Computed values

DFT (PBEsol) run on ZnRuMg [Imma] finished: softest optical mode frequency at q = 0 (negative if unstable) = 90.18 1/cm, e-ph coupling constant = 0.404, electronic MFP λe (T = 300 K) = 8.286 nm
DFT (PBEsol) run on Nb3Ti2N5 [P-6m2] finished: softest optical mode frequency at q = 0 (negative if unstable) = 109.6 1/cm
DFT (PBEsol) run on Ca2MnO3 [Immm], on the lattice of Ca2CuO3 finished: softest optical mode frequency at q = 0 (negative if unstable) = 177.9 1/cm
DFT (PBEsol) run on NbTaHfC3 [P-3m1] finished: softest optical mode frequency at q = 0 (negative if unstable) = 81.47 1/cm, ρph(300 K) in the ab plane = 22.71 uOhm cm, 300 K lattice-scattering resistivity along c = 23.77 uOhm cm, e-ph coupling constant = 0.585, electronic MFP λe (T = 300 K) = 5.283 nm